DFT results

## baddeleyite (ZrO<sub>2</sub>), F dopant on an O site neighboring a N dopant on an O site (F<sub>O</sub>–N<sub>O</sub>), charge +1, spin 1/2, on the O site with 3 Zr at a mean 2.09 Å and the O site with 3 Zr at a mean 2.09 Å, about C1 symmetry, nucleus: Zr with 6 O at 2.06 to 2.30 Å and 1 N at 2.15 Å, 2.15 Å from the atom with the most spin
DD-PBE0 on HSE06 geometries results
remark: this charge is never the stable one; the isotropic part lacks core polarization
⁹¹Zr dipolar hyperfine term T (A∥ = a<sub>iso</sub> + 2T): -1.79 MHz

## ordered Hf<sub>0.5</sub>Zr<sub>0.5</sub>O<sub>2</sub> (Pc), Cr dopant on a Hf site (Cr<sub>Hf</sub>), polar orthorhombic phase, Hf and Zr in alternate (001) planes, charge 0, spin 1, about C1 symmetry, nucleus: Zr with 7 O at 2.04 to 2.33 Å, 3.34 Å from the atom with the most spin
DD-PBE0 on HSE06 geometries results
remark: hardly checked against measurements for such a metal; the isotropic part lacks core polarization
⁹¹Zr dipolar hyperfine term T (A∥ = a<sub>iso</sub> + 2T): -0.54 MHz